r2SCAN+rVV10 predicts that CuISb (space group R-3m) has a magnetic moment per atom of 0.00 μ_B/atom. r2SCAN+rVV10 predicts that HgAl2O(BO3)2 (space group R32) has a magnetic moment per atom of 0.00 μ_B/atom. r2SCAN meta-GGA gives O8SrTe3 (space group P42/m) a magnetic moment per atom of 0.00 μ_B/atom. vdW-DF3-opt2 gives I2La2Sn (space group R-3m) a magnetic moment per atom of 0.00 μ_B/atom. r2SCAN meta-GGA predicts that F11K3Pb2 (space group I4/m) has a magnetic moment per atom of 0.00 μ_B/atom. r2SCAN+rVV10 predicts that Cl3GeRb (space group P21/m) has a magnetic moment per atom of 0.00 μ_B/atom. r2SCAN meta-GGA predicts that KAc4As2Te3 (space group R-3m) has a magnetic moment per atom of 0.00 μ_B/atom. r2SCAN+rVV10 gives CsCuSnBr6 (space group P1) a magnetic moment per atom of 0.00 μ_B/atom. r2SCAN+rVV10 predicts that BrCdCl (space group P21/c) has a magnetic moment per atom of 0.00 μ_B/atom. r2SCAN meta-GGA predicts that Lu3Pd (space group Pnma) has a magnetic moment per atom of 0.13 μ_B/atom. DFT (PBEsol) predicts that SrSi4O9 (space group P-6c2) has a magnetic moment per atom of 0.00 μ_B/atom. r2SCAN meta-GGA gives BeN2Si (space group Pna21) a magnetic moment per atom of 0.00 μ_B/atom. r2SCAN meta-GGA gives Ca2MgTeO6 (space group P21/c) a magnetic moment per atom of 0.00 μ_B/atom. r2SCAN meta-GGA gives CuNiTh2 (space group Fm-3m) a magnetic moment per atom of 0.00 μ_B/atom. rev-vdW-DF2 gives CaI6Pb2 (space group I-4m2) a magnetic moment per atom of 0.00 μ_B/atom. r2SCAN meta-GGA gives ThRu2SiP (space group P4/mmm) a magnetic moment per atom of 0.00 μ_B/atom.